Relaxed structures from a DFT study of Al on Cd's site at the Te core of the 30° Shockley partial in CdTe (F-43m)

They can include metastable forms and reference structures, such as a clean host or a free molecule. Learned potentials proposed many of the starting structures, and made any amorphous part.

The defect in the dipole's cell (AlCd287Te288), relaxed in r2SCAN:
576
Lattice="24.8616 -22.7179 1.0841 23.4425 22.7179 -1.3517 0 0 18.5481" pbc="T T T"
Cd 33.177 11.859 -0.66
Te 30.519 10.882 -0.551
Cd 17.092 11.748 -0.556
Te 17.131 14.609 -0.553
Te 27.884 7.083 -0.457
Cd 30.54 8.054 -0.529
Te 22.485 10.843 -0.489
Cd 25.16 11.8 -0.489
Te 25.187 14.64 -0.465
Cd 19.821 15.548 -0.474
Cd 27.862 15.614 -0.508
Cd 27.954 4.251 -0.36
Cd 22.493 7.999 -0.449
Te 19.892 18.4 -0.39
Te 27.935 18.447 -0.427
Cd 22.586 19.366 -0.371
Te 30.876 -0.509 -0.129
Cd 25.525 0.466 -0.133
Cd 33.49 0.511 -0.128
Cd 17.464 0.387 -0.015
Te 20.327 -4.255 0.132
Te 28.419 -4.264 0.071
Cd 22.998 -3.315 0.062
Cd 31.101 -3.349 0.108
Te 36.624 -4.217 0.206
Cd 36.606 -7.101 0.321
Te 17.761 -8.02 0.351
Cd 15.028 -3.223 0.39
Cd 12.411 -7.095 0.638
Cd 39.336 -3.393 0.608
Te 9.739 -8.04 0.74
Te 12.409 -4.293 0.711
Cd 7.176 -3.282 0.835
Te 39.595 -0.513 0.91
Te 47.594 -0.505 0.856
Cd 44.945 0.462 0.918
Te 7.266 -0.45 0.957
Cd 4.621 0.497 1.078
Te 4.883 3.329 1.316
Cd 7.6 4.258 1.316
Cd 39.953 4.372 1.323
Te 7.659 7.107 1.425
Te 39.93 7.177 1.409
Cd 10.38 7.972 1.521
Cd 37.236 0.754 1.568
Te 13.126 3.178 1.585
Te 37.252 3.511 1.637
Cd 34.536 8.123 1.629
Te 34.532 10.937 1.648
Cd 13.075 11.783 1.634
Te 15.767 7.032 1.73
Cd 15.786 4.171 1.78
Te 31.898 7.113 1.787
Cd 18.447 7.975 1.818
Te 18.451 10.83 1.771
Te 26.509 10.864 1.829
Cd 21.132 11.774 1.827
Cd 29.176 11.831 1.773
Te 21.167 14.622 1.845
Te 29.188 14.662 1.807
Te 21.271 3.301 1.938
Cd 31.935 4.29 1.869
Te 23.863 7.077 1.876
Cd 26.531 8.028 1.861
Cd 23.849 15.581 1.857
Te 23.92 18.423 1.939
Cd 26.607 19.398 1.9
Cd 13.569 0.314 1.963
Te 29.307 3.29 1.966
Cd 23.938 4.24 1.97
Te 26.873 -0.493 2.196
Te 34.871 -0.507 2.202
Cd 21.526 0.478 2.182
Cd 29.523 0.464 2.176
Te 18.888 -0.482 2.286
Cd 24.399 -18.449 2.44
Te 24.364 -4.256 2.386
Te 32.492 -4.265 2.441
Cd 27.039 -3.328 2.375
Te 21.716 -19.426 2.517
Te 24.471 -15.612 2.531
Cd 27.157 -14.658 2.496
Te 27.177 -11.816 2.525
Cd 29.864 -10.883 2.532
Te 29.851 -8.035 2.495
Cd 24.455 -7.09 2.49
Cd 32.541 -7.125 2.543
Cd 35.188 -3.377 2.489
Cd 19.013 -3.302 2.476
Cd 19.173 -14.614 2.625
Te 35.252 -11.877 2.607
Cd 21.823 -10.857 2.575
Te 21.779 -8.027 2.555
Te 16.373 -4.282 2.649
Te 19.143 -11.793 2.672
Te 37.954 -8.063 2.653
Cd 16.421 -7.095 2.689
Cd 40.652 -7.164 2.848
Cd 13.771 -10.861 2.855
Te 13.759 -8.046 2.929
Te 40.709 -4.298 2.924
Cd 43.423 -3.376 3.016
Cd 8.412 -7.075 3.066
Cd 11.127 -3.262 3.057
Te 8.456 -4.254 3.155
Te 43.599 -0.525 3.226
Cd 40.985 0.506 3.233
Cd 8.593 0.543 3.262
Te 3.284 -0.477 3.389
Te 11.204 -0.464 3.366
Cd 0.63 0.475 3.446
Te 41.187 3.313 3.625
Te 8.948 3.351 3.648
Cd 38.588 8.108 3.741
Cd 11.712 4.189 3.817
Te 11.705 7.051 3.872
Te 35.901 7.209 3.937
Cd 35.855 4.411 3.969
Cd 14.402 7.961 4.04
Te 14.415 10.83 3.97
Cd 33.179 11.869 3.974
Te 17.218 3.28 4.143
Cd 30.543 8.058 4.108
Te 22.486 10.849 4.149
Te 30.521 10.886 4.086
Cd 17.101 11.763 4.087
Cd 25.161 11.804 4.149
Te 17.136 14.622 4.087
Cd 27.858 15.615 4.132
Te 33.284 3.316 4.196
Cd 19.888 4.226 4.244
Te 19.822 7.069 4.151
Te 27.887 7.086 4.182
Cd 22.499 8.007 4.191
Te 25.184 14.643 4.174
Cd 19.828 15.555 4.166
Te 19.899 18.406 4.248
Te 27.918 18.449 4.217
Te 25.305 3.296 4.301
Cd 27.959 4.253 4.278
Cd 22.596 19.368 4.267
Te 14.936 -0.52 4.457
Te 22.873 -0.483 4.513
Te 30.874 -0.511 4.51
Cd 25.525 0.469 4.504
Cd 33.489 0.509 4.51
Cd 17.545 0.481 4.611
Cd 28.407 -18.444 4.717
Te 28.409 -4.264 4.706
Cd 31.093 -3.352 4.744
Cd 23.022 -3.312 4.71
Te 25.715 -19.409 4.75
Cd 20.427 -18.434 4.841
Te 28.491 -15.602 4.808
Cd 31.186 -14.665 4.826
Cd 25.833 -10.873 4.843
Te 25.803 -8.033 4.811
Cd 28.485 -7.107 4.807
Te 20.36 -4.258 4.796
Te 36.626 -4.216 4.841
Te 20.469 -15.603 4.936
Cd 23.151 -14.65 4.853
Te 23.152 -11.815 4.89
Te 31.216 -11.815 4.851
Cd 33.915 -10.907 4.916
Te 33.919 -8.042 4.868
Cd 20.435 -7.083 4.88
Cd 17.803 -10.862 5.004
Te 17.77 -8.04 5.001
Cd 36.607 -7.1 4.956
Cd 15.056 -3.282 5.01
Te 15.125 -11.795 5.158
Cd 39.337 -3.393 5.243
Cd 12.418 -7.088 5.26
Te 9.742 -8.03 5.374
Te 12.415 -4.277 5.361
Cd 7.151 -3.277 5.485
Te 39.596 -0.512 5.545
Te 47.598 -0.503 5.492
Te 7.264 -0.441 5.595
Cd 44.948 0.463 5.552
Cd 4.615 0.5 5.715
Cd 12.611 0.365 5.822
Te 4.873 3.333 5.952
Cd 7.583 4.271 5.959
Cd 39.955 4.369 5.96
Te 39.931 7.174 6.045
Te 7.653 7.118 6.068
Cd 37.236 0.753 6.205
Te 13.031 3.215 6.158
Cd 10.363 8.007 6.182
Te 37.253 3.51 6.274
Cd 34.535 8.123 6.265
Te 34.532 10.936 6.281
Cd 13.076 11.793 6.277
Cd 15.751 4.098 6.424
Te 15.745 6.983 6.37
Te 31.897 7.112 6.424
Te 18.443 10.813 6.411
Cd 29.175 11.83 6.409
Te 29.186 14.661 6.444
Cd 31.934 4.289 6.507
Te 23.863 7.076 6.515
Cd 18.419 7.954 6.459
Cd 26.531 8.027 6.499
Te 26.508 10.863 6.466
Cd 21.124 11.765 6.467
Te 21.165 14.615 6.485
Cd 23.846 15.578 6.498
Te 21.273 3.295 6.578
Te 29.306 3.289 6.606
Cd 23.939 4.238 6.61
Te 23.92 18.421 6.582
Cd 26.606 19.398 6.553
Te 26.87 -0.495 6.834
Te 34.872 -0.508 6.839
Cd 21.519 0.468 6.816
Cd 29.521 0.462 6.815
Te 18.879 -0.477 6.927
Te 24.365 -4.257 7.042
Cd 27.04 -3.329 7.019
Te 21.717 -19.424 7.148
Cd 24.4 -18.449 7.074
Cd 27.16 -14.659 7.129
Te 29.853 -8.036 7.127
Cd 24.455 -7.091 7.13
Te 32.494 -4.267 7.074
Cd 35.189 -3.378 7.124
Cd 18.989 -3.303 7.1
Te 24.473 -15.612 7.162
Te 27.179 -11.817 7.157
Cd 21.824 -10.858 7.215
Cd 29.866 -10.884 7.167
Te 21.779 -8.027 7.199
Cd 32.543 -7.128 7.178
Cd 19.174 -14.615 7.266
Te 19.143 -11.793 7.32
Te 35.247 -11.85 7.252
Te 37.954 -8.054 7.293
Cd 16.428 -7.081 7.317
Te 16.356 -4.276 7.348
Cd 13.771 -10.864 7.485
Cd 40.654 -7.159 7.487
Te 13.766 -8.05 7.551
Te 40.709 -4.293 7.561
Cd 8.408 -7.075 7.697
Cd 43.424 -3.373 7.651
Cd 11.124 -3.27 7.701
Te 8.45 -4.253 7.796
Te 43.6 -0.522 7.86
Cd 8.56 0.51 7.935
Cd 40.985 0.505 7.869
Te 3.286 -0.477 8.03
Te 11.17 -0.475 8.064
Cd 0.631 0.475 8.085
Te 8.911 3.331 8.288
Te 41.187 3.312 8.263
Cd 11.658 4.177 8.442
Cd 38.591 8.105 8.376
Te 11.694 7.043 8.509
Cd 35.856 4.413 8.605
Te 35.902 7.212 8.574
Te 14.411 10.818 8.607
Cd 33.175 11.858 8.607
Cd 14.395 7.947 8.674
Cd 30.537 8.053 8.745
Te 30.516 10.881 8.723
Cd 17.096 11.755 8.724
Te 17.133 14.615 8.725
Te 17.199 3.237 8.779
Te 33.285 3.317 8.833
Te 19.812 7.052 8.785
Te 27.882 7.081 8.821
Cd 22.488 7.997 8.826
Te 22.483 10.841 8.787
Cd 25.159 11.799 8.787
Te 25.186 14.639 8.814
Cd 19.824 15.551 8.803
Cd 27.86 15.612 8.773
Te 14.914 -0.611 8.931
Te 25.298 3.289 8.942
Cd 19.862 4.206 8.872
Cd 27.952 4.249 8.917
Te 19.892 18.402 8.885
Te 27.931 18.447 8.864
Cd 22.586 19.368 8.904
Te 30.877 -0.512 9.146
Cd 25.517 0.461 9.142
Cd 33.491 0.509 9.147
Te 22.863 -0.491 9.152
Te 28.421 -4.268 9.341
Cd 17.453 0.416 9.256
Te 25.712 -19.408 9.388
Cd 28.404 -18.442 9.359
Te 28.488 -15.6 9.447
Te 25.812 -8.039 9.445
Cd 28.492 -7.111 9.443
Te 20.32 -4.258 9.447
Cd 31.103 -3.353 9.381
Cd 22.992 -3.32 9.355
Cd 20.43 -18.443 9.476
Cd 23.156 -14.657 9.488
Cd 31.182 -14.662 9.472
Te 23.159 -11.822 9.523
Te 31.213 -11.812 9.492
Cd 25.84 -10.879 9.478
Te 33.917 -8.036 9.51
Cd 20.434 -7.083 9.521
Te 36.625 -4.214 9.479
Te 20.474 -15.613 9.57
Cd 33.911 -10.899 9.567
Cd 17.8 -10.849 9.646
Cd 36.606 -7.098 9.597
Te 17.759 -8.023 9.652
Cd 15.044 -3.244 9.738
Te 15.126 -11.797 9.789
Cd 12.412 -7.119 9.875
Cd 39.337 -3.392 9.881
Te 9.735 -8.041 10.005
Te 12.421 -4.31 9.993
Cd 7.172 -3.29 10.146
Te 47.594 -0.504 10.128
Te 39.597 -0.512 10.182
Cd 44.945 0.462 10.19
Te 7.244 -0.453 10.266
Cd 12.804 0.395 10.43
Cd 4.599 0.501 10.367
Te 4.867 3.332 10.594
Cd 7.578 4.267 10.611
Cd 39.954 4.368 10.597
Te 7.651 7.113 10.71
Te 39.93 7.173 10.683
Cd 37.237 0.752 10.842
Te 13.032 3.244 10.776
Cd 10.365 7.99 10.831
Te 37.252 3.51 10.911
Cd 34.532 8.119 10.903
Te 34.526 10.933 10.919
Cd 13.074 11.785 10.915
Cd 15.753 4.104 11.05
Te 15.747 6.982 11.008
Te 18.442 10.806 11.048
Cd 29.177 11.832 11.048
Cd 31.934 4.288 11.144
Te 31.895 7.112 11.061
Cd 18.423 7.948 11.097
Cd 26.523 8.024 11.137
Te 26.509 10.861 11.104
Cd 21.121 11.76 11.104
Te 21.161 14.61 11.122
Te 29.2 14.665 11.083
Cd 23.842 15.573 11.134
Te 21.253 3.281 11.212
Te 29.307 3.289 11.241
Cd 23.921 4.23 11.247
Te 23.854 7.068 11.151
Te 23.91 18.416 11.217
Cd 26.592 19.395 11.184
Cd 29.524 0.463 11.449
Te 26.873 -0.496 11.468
Te 34.872 -0.508 11.477
Cd 21.509 0.458 11.455
Cd 27.053 -3.329 11.649
Te 18.862 -0.498 11.556
Cd 24.4 -18.45 11.714
Te 24.38 -4.265 11.662
Te 32.495 -4.268 11.716
Te 21.716 -19.425 11.788
Te 24.473 -15.613 11.802
Cd 27.159 -14.66 11.771
Te 27.179 -11.818 11.798
Cd 21.831 -10.871 11.847
Cd 29.867 -10.886 11.81
Te 21.792 -8.041 11.825
Te 29.853 -8.038 11.768
Cd 24.466 -7.099 11.763
Cd 32.543 -7.129 11.823
Cd 35.189 -3.378 11.763
Cd 19.002 -3.303 11.785
Cd 19.177 -14.63 11.897
Te 35.246 -11.863 11.894
Te 19.151 -11.809 11.945
Te 37.952 -8.061 11.93
Cd 16.422 -7.159 12
Cd 13.771 -10.896 12.121
Cd 40.65 -7.163 12.124
Te 16.315 -4.312 12.103
Te 13.754 -8.076 12.177
Te 40.707 -4.297 12.199
Cd 8.425 -7.073 12.335
Cd 43.42 -3.375 12.289
Cd 11.176 -3.246 12.312
Te 8.506 -4.249 12.449
Te 43.599 -0.524 12.499
Cd 40.985 0.505 12.508
Te 11.237 -0.45 12.616
Cd 8.601 0.508 12.571
Te 3.269 -0.48 12.673
Cd 0.618 0.477 12.724
Te 8.927 3.327 12.929
Te 41.186 3.311 12.9
Cd 38.589 8.101 13.016
Cd 11.683 4.148 13.108
Cd 35.856 4.41 13.243
Te 11.7 7.018 13.156
Te 35.9 7.209 13.211
Te 14.41 10.81 13.244
Cd 33.192 11.886 13.247
Cd 14.395 7.939 13.314
Te 17.159 3.162 13.413
Te 19.795 7.015 13.423
Cd 30.545 8.066 13.381
Te 22.475 10.824 13.423
Te 30.533 10.896 13.36
Cd 17.094 11.751 13.36
Cd 25.148 11.789 13.423
Te 17.131 14.611 13.361
Te 25.18 14.63 13.448
Cd 19.822 15.548 13.44
Cd 27.854 15.604 13.406
Te 33.285 3.316 13.469
Cd 19.823 4.159 13.51
Te 27.889 7.089 13.455
Cd 22.469 7.977 13.463
Te 19.891 18.4 13.522
Te 27.916 18.438 13.49
Cd 22.585 19.366 13.542
Te 25.302 3.294 13.573
Cd 27.956 4.256 13.551
Te 14.934 -0.862 13.755
Te 22.873 -0.488 13.782
Te 30.875 -0.511 13.783
Cd 25.526 0.467 13.774
Cd 33.49 0.509 13.784
Cd 17.468 0.345 13.9
Te 25.711 -19.408 14.028
Cd 28.404 -18.443 14.005
Te 28.418 -4.265 13.98
Cd 31.1 -3.351 14.019
Cd 23.042 -3.314 13.979
Cd 20.428 -18.442 14.116
Te 28.489 -15.601 14.088
Cd 23.154 -14.658 14.127
Cd 31.186 -14.669 14.118
Te 31.214 -11.819 14.133
Cd 25.838 -10.879 14.117
Te 25.811 -8.039 14.085
Cd 28.492 -7.108 14.081
Te 20.382 -4.282 14.063
Te 36.624 -4.218 14.117
Te 20.471 -15.612 14.21
Te 23.157 -11.823 14.164
Cd 33.916 -10.916 14.213
Te 33.918 -8.049 14.15
Cd 20.462 -7.109 14.153
Cd 36.604 -7.102 14.233
Cd 17.812 -10.902 14.281
Te 17.798 -8.077 14.288
Al 15.076 -3.378 14.308
Te 15.124 -11.8 14.434
Cd 12.465 -7.122 14.518
Cd 39.335 -3.394 14.518
Te 9.772 -8.007 14.645
Te 12.577 -4.269 14.603
Cd 7.148 -3.292 14.761
Te 39.595 -0.513 14.819
Te 47.591 -0.505 14.77
Cd 44.942 0.461 14.829
Te 7.243 -0.462 14.873
Cd 4.604 0.504 14.994
Cd 12.685 0.263 15.105
Te 4.88 3.332 15.233
Cd 39.954 4.368 15.235
Cd 7.602 4.251 15.265
Te 39.93 7.173 15.323
Te 13.069 3.132 15.399
Te 7.661 7.1 15.351
Cd 37.236 0.752 15.479
Te 37.252 3.51 15.548
Cd 10.385 7.953 15.494
Cd 34.535 8.126 15.538
Cd 13.069 11.782 15.55
Te 15.745 6.959 15.64
Te 34.532 10.941 15.556
Cd 15.767 4.078 15.709
Te 31.898 7.115 15.697
Cd 18.417 7.94 15.73
Te 18.44 10.8 15.681
Te 26.509 10.861 15.738
Cd 21.119 11.757 15.738
Cd 29.176 11.828 15.682
Te 29.194 14.659 15.715
Te 21.262 3.293 15.843
Cd 31.935 4.292 15.78
Te 23.859 7.073 15.784
Cd 26.527 8.025 15.771
Te 21.161 14.608 15.757
Cd 23.842 15.573 15.77
Cd 26.596 19.395 15.82
Te 29.307 3.292 15.877
Cd 23.93 4.237 15.878
Te 23.913 18.416 15.853
Te 26.872 -0.493 16.105
Te 34.872 -0.508 16.114
Cd 21.538 0.474 16.09
Cd 29.523 0.465 16.086
Te 18.897 -0.478 16.204
Te 24.379 -4.261 16.309
Cd 19.017 -3.288 16.34
Cd 27.052 -3.326 16.291
Te 21.714 -19.426 16.426
Cd 24.397 -18.45 16.353
Te 24.471 -15.613 16.441
Cd 27.156 -14.66 16.408
Te 27.177 -11.817 16.436
Cd 29.863 -10.884 16.445
Te 29.852 -8.036 16.405
Cd 24.467 -7.095 16.403
Te 32.494 -4.266 16.351
Cd 35.189 -3.378 16.4
Cd 19.178 -14.632 16.542
Te 35.251 -11.892 16.536
Cd 21.831 -10.869 16.489
Te 21.794 -8.038 16.476
Cd 32.542 -7.126 16.455
Te 16.33 -4.27 16.476
Te 19.153 -11.811 16.598
Te 37.95 -8.064 16.566
Cd 16.416 -7.123 16.569
Cd 13.773 -10.869 16.764
Te 13.756 -8.049 16.845
Cd 40.649 -7.165 16.76
Te 40.706 -4.299 16.836
Cd 43.419 -3.376 16.926
Cd 8.419 -7.083 16.978
Te 8.489 -4.264 17.045
Cd 11.143 -3.213 16.959
Te 43.597 -0.525 17.138
Cd 40.983 0.504 17.145
Cd 8.662 0.434 17.163
Te 3.279 -0.48 17.305
Te 11.264 -0.48 17.366
Cd 0.627 0.475 17.361
Te 41.185 3.311 17.538
Te 8.945 3.278 17.567
Cd 11.724 4.007 17.746
Cd 38.59 8.113 17.653
Te 11.72 6.924 17.796
Te 35.902 7.215 17.847
Cd 35.856 4.416 17.879
Cd 14.384 7.931 17.939
Te 14.408 10.804 17.875
Te 17.209 3.228 18.064
Te 33.286 3.319 18.105
Cd 19.865 4.205 18.148
Te 19.818 7.053 18.057
Te 14.884 -0.554 18.237
Te 25.299 3.293 18.208
Te 22.872 -0.485 18.426
Cd 28.406 -18.446 18.637
Te 25.713 -19.408 18.664
Te 28.486 -15.602 18.723
Cd 31.181 -14.665 18.744
Te 25.81 -8.037 18.726
Cd 28.491 -7.107 18.719
Cd 20.428 -18.444 18.755
Cd 23.154 -14.656 18.766
Te 23.157 -11.821 18.805
Te 31.213 -11.815 18.766
Cd 25.837 -10.876 18.755
Cd 33.913 -10.906 18.835
Te 33.917 -8.042 18.783
Cd 20.436 -7.082 18.786
Te 20.473 -15.614 18.852
Cd 17.8 -10.846 18.909
Te 15.125 -11.788 19.072
